DFT results

formula; symmetry; case; theory; remark; result
HfSSe; No. 156; -; LDA; -; atomic volume 21.8 Å³ per atom
BiS2; No. 12; +1.6% uniaxial deformation along [100], cell otherwise fixed; PBEsol; doubtful; directional harmonic mean hole mass ⟨1/m_h*⟩⁻¹ 0.307 m_e
RuCo2Si6; P-3m1; -1.5% uniaxial strain along [0001]; PBEsol; -; "a 3.791 Å; c-axis lattice parameter 9.510 Å; crystallographic density D_x 5.435 g cm⁻³; ⟨d_NN⟩ 2.282 Å; minimum distance from Ru to its nearest neighbors 2.416 Å; longest Ru bond length in the first coordination shell 2.491 Å"
CoAl7; No. 187; -; EAM (force field); "doubtful: it relaxed to a cell whose proportions differ from the given one's by over 8%; without LO-TO splitting"; highest Γ-point phonon frequency 299 1/cm
β′-AgZn; No. 221; -; PBEsol; -; "near-Fermi-level density of states (DOS, window half-width ≈ 0.2 eV) 0.242 states/eV per atom; mean Fermi velocity ⟨v_F⟩ 14.68 10⁵ m/s"
W3MoO12; No. 75; (001) in-plane biaxial strain of +2%; PBEsol; -; "a 5.345 Å; c-axis lattice parameter 7.846 Å; crystallographic density D_x 6.219 g cm⁻³; ⟨d_NN⟩ 1.831 Å; minimum distance from Mo to its nearest neighbors 1.737 Å; longest Mo bond length in the first coordination shell 1.900 Å"
MgTaNbO6; No. 102; (001) in-plane biaxial strain of +1.5%; HSE06@PBE; -; computed VBM–CBM gap 4.37 eV
TlI; -; free-standing 2D crystal; rev-vdW-DF2; without LO-TO splitting; highest Γ-point phonon frequency 85 1/cm
TlSe-type InGaTe2; -; -; rev-vdW-DF2; -; "crystallographic density D_x 6.100 g cm⁻³; ⟨d_NN⟩ 2.863 Å; a 8.389 Å; c-axis lattice parameter 6.803 Å; closest interatomic contact involving gallium 2.684 Å"
ScGaSi2O7; C2; -; mBJ; -; directional harmonic mean hole mass ⟨1/m_h*⟩⁻¹ 2.721 m_e
Na2ZnBr4; Pnma; -1.5% biaxial strain in the (001) plane; PBEsol; -; "strain energy per atom 1.090 meV atom⁻¹; average of the two in-plane principal stresses (tension taken as positive) -0.336 GPa"
In5P4As; No. 160; -; GFN1-xTB (tight binding); -; incompressibility 64 GPa
W2Ti2Si3Ge; No. 25; (010) in-plane biaxial strain of -2%; PBEsol; -; "near-Fermi-level density of states (DOS, window half-width ≈ 0.2 eV) 0.367 states/eV per atom; strain energy per atom 10.67 meV atom⁻¹; average of the two in-plane principal stresses (tension taken as positive) -6.232 GPa"
Li3Ag; No. 225; -; r²SCAN+D4; -; atomic volume 16.4 Å³ per atom
BaSnNb2O6; No. 123; -; LAK; doubtful: it includes the strain energy of another functional's geometry; E_f -2.49 eV per atom
Fe2Ga; No. 65; under an applied pressure of 3 GPa; PBEsol; -; net magnetization 0.00 μB/atom
Nb2AsP; No. 44; -; revTPSS; -; near-Fermi-level density of states (DOS, window half-width ≈ 0.2 eV) 0.164 states/eV per atom
CdHgS2; No. 115; (001) in-plane biaxial strain of -2.25%; PBEsol; -; "a 4.058 Å; c-axis lattice parameter 6.035 Å; crystallographic density D_x 6.302 g cm⁻³; ⟨d_NN⟩ 2.523 Å; minimum distance from Cd to its nearest neighbors 2.518 Å; longest Cd bond length in the first coordination shell 2.518 Å"
LaBiAl2O6; P4/nbm; -; PBE; -; "directional harmonic mean hole mass ⟨1/m_h*⟩⁻¹ 1.035 m_e; highest Γ-point phonon frequency of the simulation cell 722.4 1/cm; configurational energy (I-42m ordering taken as zero) 3.720 meV atom⁻¹"
Hg2SSe; No. 156; (0001) in-plane biaxial strain of +1.2%; PBEsol; -; atomic volume 27.6 Å³ per atom
MgCuPI; P4/mmm; on the lattice of MgCuPBr; PBE; -; "near-Fermi-level density of states (DOS, window half-width ≈ 0.2 eV) 0.552 states/eV per atom; mean Fermi velocity ⟨v_F⟩ 4.582 10⁵ m/s"
CaMgF4; No. 65; +2.4% uniaxial strain parallel to [100]; HSE06@PBE; -; computed direct band gap 8.829 eV
Y2TaNbO8; No. 115; (100) in-plane biaxial strain of -0.5%; PBEsol; -; "c-axis lattice parameter 10.91 Å; crystallographic density D_x 5.550 g cm⁻³; ⟨d_NN⟩ 2.005 Å; minimum distance from O to its nearest neighbors 1.951 Å; longest O bond length in the first coordination shell 2.141 Å; ε_⊥ (normal to the (100) plane) 0.329 %"
BaMg2P2; No. 164; (10-10) in-plane biaxial strain of -1.2%; GW (G₀W₀@LDA); -; computed direct band gap 2.522 eV